Simulation summary

We ran r2SCAN on rhombohedral Pd4La3 (No. 148) and found that its mass per unit volume is 8.50 g cm⁻³, its E_compound − E_competing phases is 8 meV/atom, its crystal binding energy relative to isolated atoms is 4.88 eV atom⁻¹ and its total density of states (TDOS) at E_F is 0.60 per eV per atom.
When α-GeTe (R3m) is calculated with optB86b-vdW, the mass per unit volume is 6.07 g cm⁻³ and the E_compound − E_competing phases is -56 meV/atom. In the lab, it shows a density of 6.14 g/cm³.